Simulation summary

| crystal | symmetry | theory | atomic volume [Å³/atom] |
|---|---|---|---|
| SnMn2F6 | P-31m | HSE06 | 15.3 |